First-principles data

With HSE06+D3, we obtain for In2SeSH2 (Pm) (2 + 2 superlattice) a computed band gap of 2.4 eV.
Calculations on Co8N (Fm-3m) with PBEsol+DMFT yield a largest long-lived d-shell local moment in the paramagnetic state of 1.180 Bohr magnetons, a highest instantaneous on-site magnetic moment of the d electrons of 1.742 Bohr magnetons and a QP mass enhancement of 2.390.
Calculations on HgCdAs2P2 (C2) ((1,1) superlattice) with PET-OMAD-S (machine-learned potential) yield a cell volume per atom of 23 Å³ per atom.
With vdW-DF2, we obtain for a sheet of NiTe (two layers, parallel, Te over Ni) (remark: doubtful) a work function of 5.0 eV.
Calculations on scheelite-type MoSrO4 (I41/a) with GGA-PBEsol yield a directional harmonic mean hole mass ⟨1/mh*⟩⁻¹ of 2.483 mₑ.
With r²SCAN+rVV10, we obtain for a free-standing 2D crystal of Mn2SSe2 (180°-twisted bilayer, Se-on-S stacking) a length of lattice vector a of 3.565 Å, a mean nearest-neighbour distance of 2.505 Å, a vertical distance between the top and bottom atoms of 14.85 Å and a vertical separation of the two layer centers of 8.953 Å.
Calculations on Cu4Pt3Pd3 (P2/c) ((2,2) superlattice) with r²SCAN yield a ΔHf of -0.1 eV per atom.
With r²SCAN, we obtain for ScKO2 (P63/mmc) a median optical transition energy of 8.827 eV.